hexagonal VS2 (vanadium disulfide) in P6_3mc / r2SCAN+rVV10 / σ_abs/V for a small spherical nanoparticle in water at λ = 400–700 nm 16 μm²/μm³ / σ_abs/V for a small spherical nanoparticle in water at λ = 700–1350 nm 5.3 μm²/μm³
Ni2Pt3Ga3 in P63/mcm / r2SCAN / σ_abs/V for a small spherical nanoparticle in water at λ = 400–700 nm 18 μm²/μm³ / σ_abs/V for a small spherical nanoparticle in water at λ = 700–1350 nm 5.8 μm²/μm³
LuCr2Si2 in I4/mmm / r2SCAN / σ_abs/V for a small spherical nanoparticle in water at λ = 400–700 nm 12 μm²/μm³ / σ_abs/V for a small spherical nanoparticle in water at λ = 700–1350 nm 4.7 μm²/μm³
In5Al in Cm / r2SCAN / σ_abs/V for a small spherical nanoparticle in water at λ = 400–700 nm 4.2 μm²/μm³ / σ_abs/V for a small spherical nanoparticle in water at λ = 700–1350 nm 1.2 μm²/μm³
SrPd4Sn2 in P42/mnm / r2SCAN / σ_abs/V for a small spherical nanoparticle in water at λ = 400–700 nm 24 μm²/μm³ / σ_abs/V for a small spherical nanoparticle in water at λ = 700–1350 nm 5.2 μm²/μm³
orthorhombic Rh5Al2As in Pbam / r2SCAN / σ_abs/V for a small spherical nanoparticle in water at λ = 400–700 nm 13 μm²/μm³ / σ_abs/V for a small spherical nanoparticle in water at λ = 700–1350 nm 4.0 μm²/μm³
hexagonal La3CoGa3Ge2 in P-62m / r2SCAN / σ_abs/V for a small spherical nanoparticle in water at λ = 400–700 nm 10 μm²/μm³ / σ_abs/V for a small spherical nanoparticle in water at λ = 700–1350 nm 3.3 μm²/μm³
orthorhombic NbMo5 in Cmmm / r2SCAN / σ_abs/V for a small spherical nanoparticle in water at λ = 400–700 nm 9.6 μm²/μm³ / σ_abs/V for a small spherical nanoparticle in water at λ = 700–1350 nm 3.9 μm²/μm³
monoclinic Ge2SbS3 in P2_1/m / r2SCAN+rVV10 / σ_abs/V for a small spherical nanoparticle in water at λ = 400–700 nm 7.7 μm²/μm³ / σ_abs/V for a small spherical nanoparticle in water at λ = 700–1350 nm 3.7 μm²/μm³
orthorhombic BaCa2Ag4 in Immm / r2SCAN / σ_abs/V for a small spherical nanoparticle in water at λ = 400–700 nm 43 μm²/μm³ / σ_abs/V for a small spherical nanoparticle in water at λ = 700–1350 nm 5.5 μm²/μm³
tetragonal Ti4TaIr5 in P4/mmm / r2SCAN / σ_abs/V for a small spherical nanoparticle in water at λ = 400–700 nm 8.1 μm²/μm³ / σ_abs/V for a small spherical nanoparticle in water at λ = 700–1350 nm 5.5 μm²/μm³
tetragonal Ti2NbZnN in P4/mmm / r2SCAN / σ_abs/V for a small spherical nanoparticle in water at λ = 400–700 nm 12 μm²/μm³ / σ_abs/V for a small spherical nanoparticle in water at λ = 700–1350 nm 4.5 μm²/μm³
orthorhombic Sr3Al3Ge2 in Cmcm / r2SCAN / σ_abs/V for a small spherical nanoparticle in water at λ = 400–700 nm 15 μm²/μm³ / σ_abs/V for a small spherical nanoparticle in water at λ = 700–1350 nm 5.8 μm²/μm³
orthorhombic La3Ni3Zn in Cmcm / r2SCAN / σ_abs/V for a small spherical nanoparticle in water at λ = 400–700 nm 14 μm²/μm³ / σ_abs/V for a small spherical nanoparticle in water at λ = 700–1350 nm 4.7 μm²/μm³
tetragonal Ti3MoC4 in I4/mmm / r2SCAN / σ_abs/V for a small spherical nanoparticle in water at λ = 400–700 nm 9.7 μm²/μm³ / σ_abs/V for a small spherical nanoparticle in water at λ = 700–1350 nm 8.4 μm²/μm³
PdPtCuSn in F-43m / r2SCAN / σ_abs/V for a small spherical nanoparticle in water at λ = 400–700 nm 32 μm²/μm³ / σ_abs/V for a small spherical nanoparticle in water at λ = 700–1350 nm 4.5 μm²/μm³